ZB GaAs, Si substituting for As paired with the Ga vacancy (SiAs–VGa), charge -1, spin 1/2, about Cs symmetry, nucleus: As with 3 Ga at 2.42 to 2.46 Å, 3.74 Å from the atom with the most spin, mean of 2 alike
functional: PBEsol on HSE06 geometries
remark: this charge is never the stable one; not a gapped ground state in this method; the isotropic part lacks core polarization; in a test radical the isotropic part was over 25% off the all-electron value
⁷⁵As isotropic hfcc: 103 MHz
⁷⁵As anisotropic hyperfine constant b (A∥ = a + 2b): 15.2 MHz